DFT results

When orthorhombic CaBaSiSeS₃ (space group Pnma) is calculated with a calculation of Eu²⁺'s light (r2SCAN+U ΔSCF and a learned potential's force constants), the emission linewidth of Eu²⁺ at T = 300 K is 252 meV.
We ran a calculation of Eu²⁺'s light (r2SCAN+U ΔSCF and a learned potential's force constants) on cubic K₂SiF₆ (space group Fm3̄m) and found that its emission linewidth of Eu²⁺ at T = 300 K is 282 meV.